Calculated properties

| compound | system | functional | shortest adsorbate-to-substrate C–Rh bond distance [Å] | shortest adsorbate-to-substrate O–Rh bond distance [Å] | C-H bond length of the adsorbed species [Å] | C-O bond length of the adsorbed species [Å] |
|---|---|---|---|---|---|---|
| HCO(ad) on a Rh(111) slab preloaded with 1.9 acac ligands per nm² | 1.57 nm² cell, acac: acetylacetonate | rev-vdW-DF2 | 1.92 | 2.18 | 1.12 | 1.25 |